Calculated properties

[optB88-vdW] monoclinic PtSSe (P2₁/m, No. 11), 2D slab, number of layers: 2: electron affinity = 4.84 eV
[HSE06@PBE] monoclinic HfPt₂SSe₅ (Cm, No. 8), 2D slab, number of layers: 2 (remark: doubtful: the cells may differ in a second way, such as a distortion that only some of them made, so their differences needn't come from the stated change): electron affinity = 4.58 eV
[GGA-PBE] Ge(001), 7.1 Å layer with hydrogen surface passivation: electron affinity = 3.42 eV
[PW91] orthorhombic ordered In₀.₅Ga₀.₅As₀.₅P₀.₅(010) (Pmc2₁, No. 26), film 14.3 angstroms in thickness: electron affinity = 4.17 eV
[LDA] monoclinic ordered GeSb₂Se₀.₅Te₃.₅ (Cm, No. 8), 2D slab, thickness 1 layer (remark: doubtful): electron affinity = 4.98 eV
[LAK] Al4P2AsSb (Cm), (010) surface, 10.1 Å film: electron affinity = 4.28 eV
[HSE] gallium selenide GaSe, 2D slab: electron affinity = 3.57 eV
[GGA-PBE] Sb₂Se₂Te, neutral vacant selenium site (VSe) (3-fold site) in a sheet, in-plane strain ε_xx = ε_yy = -1.5%, 35 atoms per cell (remark: doubtful): electron affinity = 4.49 eV
[GGA-PBE] monoclinic ordered Sn₀.₅Ge₀.₅Se₀.₂₅Te₀.₇₅(010) (Cm, No. 8), film 6.5 angstroms in thickness: electron affinity = 4.15 eV
[HSE06@PBE] Cs2MoTlF6 (Fm-3m), (110) surface, 13.5 Å film: electron affinity = 1.85 eV
[LDA] monoclinic HfSSe (C2/m, No. 12), 2D slab, number of layers: 3: electron affinity = 5.51 eV
[revPBE] tetragonal CaYAsS(110) (P4/mmm, No. 123), film 5.7 angstroms in thickness: electron affinity = 3.29 eV
[GGA-PBE] trigonal calcium cadmium phosphide CaCd₂P₂(112̄0) (P3̄m1, No. 164), film 4.3 angstroms in thickness: electron affinity = 3.55 eV
[WC] titanium zirconium tin sulfide TiZrSnS₆, 2D slab: electron affinity = 5.60 eV
[GGA-PBE] rhombohedral ordered In₀.₅Ga₀.₂₅Al₀.₂₅Sb(112̄0) (R3m, No. 160), film 6.8 angstroms in thickness: electron affinity = 4.47 eV
[GGA-PBE] monoclinic ordered HfSnSe₁.₅S₂.₅ (Cm, No. 8), 2D slab, thickness 1 layer (remark: doubtful): electron affinity = 6.36 eV